Computed values

According to harmonic transition-state theory on r2SCAN+rVV10//rev-vdW-DF2, CCHCHCHC* → CHCHCHC* + C* on Ir(111) (remark: the same calculation in rev-vdW-DF2 missed its lab check on barriers) has a log10 of the forward rate constant in s⁻¹ (200 °C) of -4.8, a log10 of the forward rate constant in s⁻¹ (300 °C) of -1.8, a log10 of the forward rate constant in s⁻¹ (400 °C) of 0.3 and a log10 of the backward rate constant in s⁻¹ (300 °C, per site at unit coverages) of 2.5.